Calculated properties

Formula, Space group, Case, Functional, Result
WN, P6_3/mmc, -, GGA-PBEsol, D(E) averaged from about 0.2 eV below to about 0.2 eV above E_F 0.307 states/eV per atom
Rh2Sb, Fm-3m, -, LDA (VWN), D(E) averaged from about 0.2 eV below to about 0.2 eV above E_F 0.423 states/eV per atom; average Fermi velocity 6.956 10⁵ m/s
Ga2SbBr, P-6m2, -, DFT-LDA, D(E) averaged from about 0.2 eV below to about 0.2 eV above E_F 0.222 states/eV per atom
Ba2CuS3, P-6, -, DFT-LDA, D(E) averaged from about 0.2 eV below to about 0.2 eV above E_F 0.999 states/eV per atom; largest local spin magnetic moment μ_spin 0.000 Bohr magnetons
Hg2PBr, R3m, -, PBE+D3, D(E) averaged from about 0.2 eV below to about 0.2 eV above E_F 0.131 states/eV per atom
GeS, P6_3/mmc, -, r²SCAN, D(E) averaged from about 0.2 eV below to about 0.2 eV above E_F 0.117 states/eV per atom; energy relative to the rock-salt phase 103.6 meV/atom
CoNiSn2, P-3m1, -, AM05+SOC, D(E) averaged from about 0.2 eV below to about 0.2 eV above E_F 0.617 states/eV per atom; average Fermi velocity 5.500 10⁵ m/s
PbSn, Pm-3m, -, PW91, D(E) averaged from about 0.2 eV below to about 0.2 eV above E_F 0.637 states/eV per atom; average Fermi velocity 12.13 10⁵ m/s
TaNbC, P2/m, under biaxial strain of -1% in the (001) plane, GGA-PBEsol, D(E) averaged from about 0.2 eV below to about 0.2 eV above E_F 0.329 states/eV per atom; ΔE vs. the undeformed cell 4.705 meV/atom; mean in-plane stress σ_∥ (positive = tensile) -5.014 GPa
PdCo3Si4, R3, -, rSCAN, D(E) averaged from about 0.2 eV below to about 0.2 eV above E_F 0.411 states/eV per atom
ZrSnSe4, -, "freestanding sheet, +1% equibiaxial in-plane strain", GGA-PBEsol, D(E) averaged from about 0.2 eV below to about 0.2 eV above E_F 0.200 states/eV per atom; ΔE vs. the undeformed cell 1.556 meV/atom; avg. in-plane σ_2D (tension > 0) 0.687 N/m
TaNbCN, P3m1, -, GGA-PBE, D(E) averaged from about 0.2 eV below to about 0.2 eV above E_F 0.625 states/eV per atom